We ran HSE06 on r2SCAN geometries on a Zn atom (neighbours O at 1.93, 1.94 and 2.06 Å; nearest metal Zn at 2.86 Å; 1.97 Å from the defect) at an O vacancy (charge +1; the missing O was bonded to 1 Ga and 2 Zn; nearest metals Ga at 1.8 Å, Zn at 2.0 Å, Zn at 2.2 Å, Zn at 3.0 Å and Ga at 3.6 Å) in amorphous InGaZnO₄ with a low mass density of 5.24 g cm⁻³ (remark: a learned potential made the glass; this form is never the stable one in HSE06) and found that its N_s↑ − N_s↓ in the atom's PAW sphere is 0.031 electrons, its p component of the local spin magnetization in the PAW sphere is 0.031 electrons and its d-orbital spin population in the atom's PAW sphere is 0.006 electrons.
We ran r2SCAN on an O atom (neighbours Ga at 1.84 Å (which has 4 O), Ga at 1.99 Å (5 O), In at 2.19 Å (5 O); H at 1.93 Å; 1.93 Å from the defect) at interstitial H (charge 0; as H on metal; nearest metals Ga at 2.1 Å, Ga at 2.2 Å, Ga at 2.9 Å, Ga at 2.9 Å and In at 3.1 Å) in non-crystalline In-Ga oxide of metal composition In:Ga = 1:5 (remark: a learned potential made the glass; the structure isn't a minimum in HSE06; this form is never the stable one in HSE06) and found that its N_s↑ − N_s↓ in the atom's PAW sphere is 0.009 electrons and its p component of the local spin magnetization in the PAW sphere is 0.173 electrons.
When an O atom (neighbours Ga at 1.87 Å (which has 4 O), In at 2.11 Å (3 O), In at 2.17 Å (5 O); 3.24 Å from the defect) at an O vacancy (charge +1; the missing O was bonded to 1 In and 2 Ga; nearest metals In at 1.6 Å, Ga at 2.6 Å, Ga at 3.1 Å, Zn at 3.3 Å and Ga at 3.4 Å) in amorphous In-Ga-Zn oxide (In:Ga:Zn = 1:4:1) is calculated with r2SCAN (remark: a learned potential made the glass; this form is never the stable one in HSE06), the N_s↑ − N_s↓ in the atom's PAW sphere is 0.007 electrons and the p component of the local spin magnetization in the PAW sphere is 0.040 electrons.
We ran r2SCAN on an O atom (neighbours Ga at 1.86 Å (which has 4 O), In at 2.07 Å (4 O), In at 2.08 Å (5 O); 1.92 Å from the defect) at an O vacancy (charge +1; the missing O was bonded to 4 In; nearest metals In at 2.2 Å, In at 2.3 Å, In at 2.3 Å, Ga at 3.3 Å and Ga at 3.6 Å) in amorphous In-Ga oxide (In:Ga = 1:2) (remark: a learned potential made the glass; it may ionize in a larger cell; this form is never the stable one in HSE06) and found that its N_s↑ − N_s↓ in the atom's PAW sphere is 0.012 electrons and its p component of the local spin magnetization in the PAW sphere is 0.037 electrons.
We ran LAK on r2SCAN geometries on an O atom (neighbours Ga at 1.85 Å (which has 4 O), Ga at 1.89 Å (5 O), Zn at 1.97 Å (4 O); H at 2.25 Å; 2.25 Å from the defect) at interstitial H (charge 0; as H on metal; nearest metals Zn at 1.8 Å, Zn at 2.3 Å, Zn at 2.4 Å, Ga at 2.7 Å and Ga at 2.8 Å) in non-crystalline Ga-Zn oxide of metal composition Ga:Zn = 1:2 (remark: a learned potential made the glass; the structure isn't a minimum in HSE06; this form is never the stable one in HSE06) and found that its N_s↑ − N_s↓ in the atom's PAW sphere is 0.004 electrons and its p component of the local spin magnetization in the PAW sphere is 0.079 electrons.
We ran LAK on r2SCAN geometries on a Ga atom (neighbours O at 1.82, 1.85, 1.86 and 1.91 Å; nearest metal Zn at 3.13 Å; 4.74 Å from the defect) at an O vacancy holding one H (charge 0; as H on metal; the missing O was bonded to 2 In and 1 Ga; nearest metals In at 1.7 Å, In at 2.0 Å, Ga at 2.2 Å, Zn at 3.4 Å and Zn at 3.5 Å) in amorphous In-Ga-Zn-O (In:Ga:Zn = 1:3:2) (remark: a learned potential made the glass; this form is never the stable one in HSE06) and found that its N_s↑ − N_s↓ in the atom's PAW sphere is 0.002 electrons, its p component of the local spin magnetization in the PAW sphere is 0.002 electrons and its d-orbital spin population in the atom's PAW sphere is 0.001 electrons.
We ran r2SCAN on a Zn atom (neighbours O at 2.00, 2.01, 2.03, 2.31, 2.33 and 2.45 Å; nearest metal Zn at 2.81 Å; 4.63 Å from the defect) at an O vacancy (charge +1; the missing O was bonded to 2 In and 1 Zn; nearest metals Zn at 1.7 Å, In at 1.8 Å, In at 2.3 Å, In at 3.3 Å and Zn at 3.6 Å) in non-crystalline In-Zn oxide of metal composition In:Zn = 1:2 (remark: a learned potential made the glass; this form is never the stable one in HSE06) and found that its N_s↑ − N_s↓ in the atom's PAW sphere is 0.001 electrons, its p component of the local spin magnetization in the PAW sphere is 0.001 electrons and its d-orbital spin population in the atom's PAW sphere is 0.002 electrons.
We ran HSE06 on r2SCAN geometries on an O atom (neighbours In at 2.11 Å (which has 4 O), In at 2.19 Å (6 O), In at 2.22 Å (6 O), In at 2.35 Å (6 O); 2.61 Å from the defect) at an O vacancy (charge +1; the missing O was bonded to 2 In and 1 Ga; nearest metals Ga at 1.7 Å, In at 2.2 Å, In at 2.4 Å, Ga at 3.2 Å and Zn at 3.4 Å) in amorphous In-Ga-Zn-O (In:Ga:Zn = 3:1:2) (remark: a learned potential made the glass; it may ionize in a larger cell; this form is never the stable one in HSE06) and found that its N_s↑ − N_s↓ in the atom's PAW sphere is 0.010 electrons and its p component of the local spin magnetization in the PAW sphere is 0.086 electrons.
We ran LAK on r2SCAN geometries on an O atom (neighbours Ga at 1.84 Å (which has 4 O), In at 2.07 Å (4 O), In at 2.26 Å (7 O); 2.46 Å from the defect) at an O vacancy (charge +1; the missing O was bonded to 1 In, 1 Ga and 1 Zn; nearest metals Zn at 1.8 Å, In at 1.9 Å, Ga at 2.4 Å, Zn at 3.0 Å and In at 3.3 Å) in amorphous In-Ga-Zn-O (In:Ga:Zn = 2:1:2) (remark: a learned potential made the glass; this form is never the stable one in HSE06) and found that its N_s↑ − N_s↓ in the atom's PAW sphere is 0.006 electrons and its p component of the local spin magnetization in the PAW sphere is 0.064 electrons.
When a Zn atom (neighbours O at 1.83 and 1.85 Å; nearest metal Ga at 2.61 Å; 2.53 Å from the defect) at an O vacancy holding one H (charge 0; as H on metal; the missing O was bonded to 2 Ga and 1 Zn; nearest metals Ga at 1.8 Å, Zn at 2.0 Å, Ga at 2.4 Å, Zn at 2.5 Å and Zn at 3.1 Å) in amorphous In-Ga-Zn-O (In:Ga:Zn = 1:3:6) is calculated with HSE06 on r2SCAN geometries (remark: a learned potential made the glass; it may ionize in a larger cell; this form is never the stable one in HSE06), the N_s↑ − N_s↓ in the atom's PAW sphere is 0.047 electrons, the p component of the local spin magnetization in the PAW sphere is 0.060 electrons and the d-orbital spin population in the atom's PAW sphere is 0.034 electrons.
We ran LAK on r2SCAN geometries on an O atom (neighbours Zn at 1.90 Å (which has 3 O), Zn at 1.95 Å (4 O), In at 2.08 Å (5 O); 2.34 Å from the defect) at interstitial H (charge 0; as H on metal; nearest metals Zn at 1.7 Å, Zn at 1.9 Å, In at 2.1 Å, In at 2.7 Å and Zn at 3.1 Å) in non-crystalline In-Zn oxide of metal composition In:Zn = 1:3 (remark: a learned potential made the glass; the structure isn't a minimum in HSE06; this form is never the stable one in HSE06) and found that its N_s↑ − N_s↓ in the atom's PAW sphere is 0.004 electrons and its p component of the local spin magnetization in the PAW sphere is 0.096 electrons.
When an H atom (neighbours Ga at 1.62 Å (which has 3 O), Zn at 1.79 Å (3 O); nearest O at 2.58 and 2.61 Å) at an O vacancy holding one H (charge 0; as H on metal; the missing O was bonded to 2 Ga and 1 Zn; nearest metals Ga at 1.8 Å, Ga at 2.0 Å, Zn at 2.4 Å, Ga at 3.1 Å and Ga at 3.1 Å) in non-crystalline Ga-Zn oxide of metal composition Ga:Zn = 5:1 is calculated with HSE06 on r2SCAN geometries (remark: a learned potential made the glass; this form is never the stable one in HSE06), the N_s↑ − N_s↓ in the atom's PAW sphere is 0.001 electrons.
When a Ga atom (neighbours O at 1.84, 1.95, 2.02 and 2.06 Å; nearest metal Ga at 2.73 Å; 1.74 Å from the defect) with the most spin in its sphere at an O vacancy (charge +1; the missing O was bonded to 1 In and 2 Ga; nearest metals Ga at 1.7 Å, Ga at 1.8 Å, In at 2.5 Å, In at 3.5 Å and In at 3.8 Å) in non-crystalline In-Ga oxide of metal composition In:Ga = 1:1 is calculated with HSE06 on r2SCAN geometries (remark: a learned potential made the glass; this form is never the stable one in HSE06), the N_s↑ − N_s↓ in the atom's PAW sphere is 0.074 electrons, the p component of the local spin magnetization in the PAW sphere is 0.087 electrons and the d-orbital spin population in the atom's PAW sphere is 0.011 electrons.
When an In atom (neighbours O at 2.05, 2.12, 2.16, 2.24, 2.25 and 2.33 Å; nearest metal Zn at 3.01 Å; 4.72 Å from the defect) at an O vacancy holding two H (charge +1; as H2; the missing O was bonded to 2 In and 2 Zn; nearest metals In at 2.1 Å, Zn at 2.3 Å, In at 2.6 Å, Zn at 3.0 Å and Ga at 3.4 Å) in amorphous In-Ga-Zn-O (In:Ga:Zn = 1:1:2) is calculated with HSE06 on r2SCAN geometries (remark: a learned potential made the glass; it may ionize in a larger cell; this form is never the stable one in HSE06), the N_s↑ − N_s↓ in the atom's PAW sphere is 0.006 electrons, the p component of the local spin magnetization in the PAW sphere is 0.002 electrons and the d-orbital spin population in the atom's PAW sphere is 0.001 electrons.